Simulation summary

Q: What does PBEsol give for Ag2CrO4 (space group Cmcm) (on the lattice of Na2CrO4)?
A: The hole effective mass (harmonic mean over directions) is 1.220 m₀.

Q: What does PBEsol give for tetragonal ordered Si0.25Ge0.75 (space group P-4m2, tetragonal) (remark: doubtful: the gap is so narrow that the bands may be inverted)?
A: The hole effective mass (harmonic mean over directions) is 0.085 m₀.

Q: What does optB88-vdW give for orthorhombic ordered Sn0.25Ge0.25Si0.5O2 (space group Imm2, orthorhombic) (+1.5% strain along [010], no Poisson relaxation)?
A: The hole effective mass (harmonic mean over directions) is 1.518 m₀, the E_strain is 2.651 meV atom⁻¹ and the applied uniaxial stress (σ > 0 for tension) is 5.734 GPa.

Q: What does PBE give for orthorhombic ordered Cd0.25Zn0.75O (space group Amm2, orthorhombic) ((001)-plane biaxial strain: +1%) (remark: doubtful: the gap is so narrow that the bands may be inverted)?
A: The hole effective mass (harmonic mean over directions) is 0.188 m₀.

Task: estimate the PBEsol result for trigonal ordered Ge0.0625Si0.9375 (space group P3m1, trigonal) (applied [0001]–[11-20] shear of +1.2%) (remark: doubtful: the gap is so narrow that the bands may be inverted).
Answer: hole effective mass (harmonic mean over directions) 0.247 m₀

Q: What does PBE give for triclinic lithium zinc titanium hydride Li2ZnTiH8 (space group P-1, triclinic)?
A: The hole effective mass (harmonic mean over directions) is 1.294 m₀.

Task: estimate the PBEsol result for tetragonal tin zirconium oxide SnZrO3 (space group P4mm, tetragonal).
Answer: hole effective mass (harmonic mean over directions) 0.518 m₀

Q: What does PBE+D3 give for hexagonal ordered InGa0.5Al0.5O3 (space group P-6m2, hexagonal) (-2.25% (0001) biaxial strain, out-of-plane dimension fixed) (remark: doubtful)?
A: The hole effective mass (harmonic mean over directions) is 2.044 m₀.

Task: estimate the SCAN result for Al5PSb4 (space group R3m).
Answer: hole effective mass (harmonic mean over directions) 0.206 m₀

Task: estimate the PBEsol result for Rb2MnF4 (space group I4/mmm) (remark: doubtful).
Answer: hole effective mass (harmonic mean over directions) 7.424 m₀

Q: What does PBE give for InSc5N6 (space group R3) (on the lattice of InGa5N6)?
A: The hole effective mass (harmonic mean over directions) is 3.936 m₀.

Q: What does PBE give for tetragonal barium zirconium lead oxide Ba2ZrPbO6 (space group P4/mmm, tetragonal) ((110)-plane biaxial strain: +1%) (remark: doubtful)?
A: The hole effective mass (harmonic mean over directions) is 1.210 m₀.

Task: estimate the GLLB-SC result for inverse spinel MgGa2O4 (space group Imma, orthorhombic) (uniaxial strain ε = -0.8% along [010]).
Answer: hole effective mass (harmonic mean over directions) 0.956 m₀

Task: estimate the PBEsol result for a two-dimensional crystal of Bi4Sb2S9 (remark: doubtful).
Answer: hole effective mass (harmonic mean over directions) 1.154 m₀

Task: estimate the WC result for rhombohedral AlF3 (at 8 gigapascals) (remark: doubtful).
Answer: hole effective mass (harmonic mean over directions) 3.772 m₀

Task: estimate the TASK result for tetragonal ordered Ga0.5Al0.5P (space group P-4m2, tetragonal).
Answer: hole effective mass (harmonic mean over directions) 0.313 m₀